TASK predicts that O interstitial near the o-Hf0.5Zr0.5O2(100)/a-SiO2 interface (4.8 Å into the amorphous SiO2 from interface 1, bonded to 2 Si at charge 0, bonded to 2 Si at charge -2) (remark: one site in one model; a metastable level in HSE06; the defect moves or rebonds away from this site; its depth differs with its charge; the same calculation in HSE06 missed its lab check) has a transition level above valence band of orthorhombic Hf0.5Zr0.5O2 (0/-1) of 2.13 eV and a transition level above valence band of orthorhombic Hf0.5Zr0.5O2 (-1/-2) of 2.40 eV.

HSE06 predicts that an O vacancy in the interfacial region of orthorhombic Hf0.5Zr0.5O2(100) on amorphous Al2O3 (0.1 Å into the amorphous Al2O3 from interface 2, at a site bonded to 2 Al + 1 Hf + 1 Zr) (remark: one site in one model; the glass itself may hold the carrier; this method missed its lab check) has a transition level above valence band of orthorhombic Hf0.5Zr0.5O2 (0/-1) of 5.00 eV, a transition level below conduction band of orthorhombic Hf0.5Zr0.5O2 (0/-1) of 0.57 eV, a transition level above valence band of amorphous Al2O3 (0/-1) of 4.52 eV and a transition level below conduction band of amorphous Al2O3 (0/-1) of 0.91 eV.